First-principles data

PBEsol run on Mg₂Pb₃S₃Se₂ (Imm2), at 8 GPa (remark: doubtful: the gap is so narrow that the bands may be inverted) finished: hole conductivity effective mass (directional harmonic mean) = 0.202 m0
PET-OMat-S (machine-learned potential) run on MgY2Ag (Fm-3m) finished: V/N = 25.7 Å³/atom
SOGGA11 run on TaCoNiAl₅ (Pmm2) finished: DOS near E_F (about ±0.2 eV) = 0.511 states/eV per atom
rVV10 run on AuTaF₆ (P4₂/mcm), on the lattice of AgTaF6 finished: calculated minimum direct band gap = 1.442 eV
TPSS run on Mg₂VO₃ (Immm), +2% uniaxial strain along [010] finished: calculated band gap = 1.14 eV
GW (G0W0@r2SCAN) run on Rb₂TlPO₄ (Imm2), on the lattice of K2TlPO4 finished: strong-absorption edge at α = 10 × 10⁴ cm⁻¹ = 6.218 eV, power reflection coefficient at 589 nm = 7.393 %, refractive index at a wavelength of 589 nm = 1.747, k at 589 nm = 0.000, refractive index at a wavelength of 193 nm = 2.361, k at 193 nm = 0.351
GLLB-SC run on scheelite-type PbWO4 (I41/a), +1% uniaxial strain along [001], other dimensions held finished: calculated minimum direct band gap = 5.337 eV; vs experimental value: unstrained PbWO4 (scheelite, I41/a): band gap = 3.9 eV
PBEsol run on AgAlGeS₄ (I4̄) (remark: doubtful: it relaxed to a cell whose proportions differ from the given one's by over 8%) finished: strong-absorption edge at α = 10 × 10⁴ cm⁻¹ = 2.560 eV, power reflection coefficient at 589 nm = 24.58 %, refractive index at a wavelength of 589 nm = 2.966, k at 589 nm = 0.001, refractive index at a wavelength of 193 nm = 2.297, k at 193 nm = 1.742
rVV10 run on beta-acetonitrile (C₂H₃N), at 6 GPa (remark: doubtful) finished: hole conductivity effective mass (directional harmonic mean) = 1.211 m0
HSE06 run on BiGaSeO₆ (P312), on the lattice of BiGaTeO6 (remark: doubtful: two programs disagree under PBEsol) finished: calculated minimum direct band gap = 3.033 eV
HSE06 run on Sc₃CoIn (P6₃/mmc) finished: DOS near E_F (about ±0.2 eV) = 0.638 states/eV per atom
HSE06 run on ZrAgZn₂ (Fm3̄m) finished: DOS near E_F (about ±0.2 eV) = 0.362 states/eV per atom, Fermi velocity averaged over the Fermi surface = 6.565 10⁵ m/s
r²SCAN run on KYFeCl6 (P312) finished: formation enthalpy = -2.04 eV/atom
r²SCAN run on Pd4ZnO8 (R-3m) finished: V/N = 12.5 Å³/atom
r²SCAN run on Mn6Zn7 (R-3m) (remark: not the ground state) finished: DOS near E_F (about ±0.4 eV) = 0.534 states/eV per atom, DOS spin polarization near E_F = -46.93 %, G_Hill = 48.66 GPa, E_VRH = 124.1 GPa, elastic stiffness c11 = 157.8 GPa, elastic stiffness c12 = 57.30 GPa
r²SCAN run on SnCd₄Se₄Te (R3m), +1.6% biaxial strain in the (0001) plane finished: out-of-plane strain normal to (0001) = -1.472 %